With r²SCAN-D4//ωB97X-D3(BJ), we obtain for the gas-phase dissociation FeCpEt(CO) → FeCp(CO) + C2H5 (remark: not checked against measurements; the double hybrid and the other functionals disagree; a ground state's spin is unsure) a D_0 of 1.93 eV.
With harmonic transition-state theory on optB88-vdW//rev-vdW-DF2, we obtain for the reaction MoH2Cp2* → MoHCp2* + H* on Mo(110) precovered with 1.1 (Cp) per nm² (1.75 nm² cell) (remark: the same calculation in rev-vdW-DF2 missed its lab check on clean surfaces' barriers; it may split as it lands; the barrier may be far too high, as the path may not begin at the reactant's lowest pose; only an estimate, as no saddle converged; may be too fast, as any rise to the separated fragments isn't counted) a log10 of the forward rate constant in s⁻¹ at 200 °C of 10.1, a log10 of the forward rate constant in s⁻¹ at 300 °C of 10.8 and a log10 of the forward rate constant in s⁻¹ at 400 °C of 11.2.
With r2SCAN meta-GGA, we obtain for a Zn atom (bonded to 4 O; 3.67 Å from the defect) at an O vacancy holding one H (charge -1; as H on metal; the missing O was bonded to 1 In, 1 Ga and 1 Zn; nearest metals Zn at 1.5 Å, Ga at 2.0 Å, In at 2.8 Å, In at 3.2 Å and Ga at 3.3 Å) in amorphous InGaZnO4 quenched at 270 K/ps (remark: such values missed their lab check; a learned potential made the glass; it may ionize in a larger cell; metals trap two of the electrons, and in HSE06 such forms are almost never as stable as charge +1; the sign means little, as η is near 1) a ⁶⁷Zn NQCC (C_Q) of -16.6 MHz and an EFG asymmetry parameter η of 0.99.
With r²SCAN+rVV10, we obtain for an N atom (in C10H26HfN3; bonded to 2 C and Hf; one of 2 alike) of the adsorbed product of the step O-Hf(NEt2)3* → O-Hf(NHEt)(NEt2)2* + CH2=CH2 (earlier: Hf(NEt2)4 binds at O-H and loses NEt2 as HNEt2) on low-cristobalite SiO2 (101) facet terminated by single silanols at 4.9/nm² (coverage 0.61 per nm²) (remark: the product may have lower forms) a shortest N-C bond distance of 1.45 Å, a d_max(N–C) of 1.46 Å, an interatomic distance between bonded N and Hf atoms of 2.02 Å and a height z (z = 0 at the top heavy atom of the adsorbate-free surface) of 2.6 Å.
With r²SCAN on HSE06 geometries, we obtain for C in an interstitial position in diamond cubic elemental silicon (charge -1, spin 1/2, about Cs symmetry) a net spin magnetization summed over all C sites of 0.02 electrons and a net spin magnetization summed over all Si sites of 0.98 electrons.
With r²SCAN molecular dynamics, we obtain for the recoil ejection of AlF from the surface of fluorinated α-Al2O3(0001), with 15.3 bridging F per nm² (kick along the outward normal to the group AlF as a whole with ligands that it shared with its neighbours, which has 3 Al-O, 2 Al-F and 1 F-Al bonds to the surface and whose Al lies 0.84 Å below the highest atom, 1.37 nm² cell at 0 K) (remark: not checked against measurements; may be off, as the trajectory didn't conserve energy well) an outward E_kin of AlF3 after escape (estimate for 7.416 eV recoil) of 0.29 eV.
Calculations on the reaction [C4H9S]* + TiCl4 → Cl* + [C4H9S]TiCl3 at a full inhibitor layer of butanethiol (bound by BuSH + OH* → C4H9S* + H2O; 2.7 per nm²), less one molecule per cell, on amorphous TiO2 with 4.1 OH/nm² (1.46 nm² cell) with optB88-vdW//r²SCAN+rVV10 (remark: not checked against measurements; one patch of a glass that a learned potential made) yield a ΔE_rxn (separated reactants → separated products) of 0.39 eV.
With scalar-relativistic CCSD(T), we obtain for an isolated pair of neutral V and Xe atoms (lowest electronic state found, classical scattering by the repulsive part of the potential, by centre-of-mass energy) (remark: not checked against measurements) a σm at 100 eV of 4.86 Å², a σm at 300 eV of 2.95 Å², a σm at 1000 eV of 1.51 Å² and a σm at 3000 eV of 0.775 Å².
Calculations on orthorhombic titanium disilicide (space group Fddd) (C54 structure, axes b < a < c, in compression along [001], other stresses relaxed) with r2SCAN meta-GGA yield a min. phonon freq. (10% compressive strain, small-supercell q-points, excl. Γ acoustic modes, imaginary if < 0) of 3.73 THz and a min. phonon freq. (14% compressive strain, small-supercell q-points, excl. Γ acoustic modes, imaginary if < 0) of 2.05 THz.
With B3LYP-D4/C-PCM, we obtain for the intermediate in the aqueous cleavage of the Si-C bond of Si(OH)2F-CH3 (a cluster model of a low-k organosilicate) by HF (3 further explicit waters, etchant at 1 mol/L, associative path; at this point: adduct) a Si–C_LG distance (LG: leaving group) of 1.868 Å.
Calculations on a H substitutional on O in B-ditantalum pentoxide (space group C2/c) (on the 8f site with 2 Ta neighbours at a mean 1.92 Å, with the pure elements as reservoirs) with rev-vdW-DF2 with HSE06 band edges (remark: not checked against measurements) yield a formation energy with the Fermi level at midgap of 3.35 eV and a lowest-formation-energy charge state at midgap of 1 e.
With ωB97M-V//ωB97X-D3(BJ), we obtain for the gas-phase dissociative electron attachment e⁻ + HfCl3(NHtBu) → HfCl3 + NHtBu⁻ (remark: not checked against measurements) a thermodynamic energy threshold E_thr at 0 K of 3.83 eV.
Calculations on a lone molybdenum adatom on a pseudomorphic Re monolayer film on Ru(0001) with r²SCAN+rVV10 (remark: this method missed its lab check on metal adatoms; the added element's arrangement is assumed) yield an adsorption energy referenced to the isolated gas-phase atom (negative if bound) of -5.156 eV.
With RPBE//r²SCAN+rVV10, we obtain for the removal of one surface atom as AlBr3(g) on bare Al(110) following bromine adsorption, 4.4 × 10¹⁴ cm⁻² Br added (0.90 nm² cell) (remark: not checked against measurements; an upper bound) a ΔE_removal at the most favorable site found, with any ligands drawn from the surface of 0.77 eV.
With B3LYP-D4/C-PCM, we obtain for the reaction intermediate for Ga–As bond cleavage by OH⁻ in the GaAs cluster model Ga(OH)2(H2O)-AsH2 in aqueous solution (2 further explicit waters, etchant at 1 mol/L, hydrolysis; at this point: with the bond broken and no new group other than water on the metal) a Ga–As_LG distance (LG: leaving group) of 3.978 Å.
With LDA on PBEsol geometries, we obtain for randomly placed Al atoms on Sc sites in Al3Sc (space group Pm-3m) (12.0 per 100 lattice sites, or 48% of the Sc sites) an electronic density of states at the Fermi energy, N(EF) of 0.42 states/(eV atom).